DFT results

With r2SCAN, we obtain for Sc2Pt2Sn (P4/mbm, no. 127) a bare conduction-electron plasma energy E_p of 4.73 eV, a minimum unscreened plasma energy over polarizations of 3.66 eV, a lowest plasmon frequency of 13.29 eV, a plasmonic quality factor −ε_1/ε_2 at 633 nm of 0.13, a solar absorptance α_s (opaque) of 38 % and a visible light transmittance of a 10 nm film of 25 %.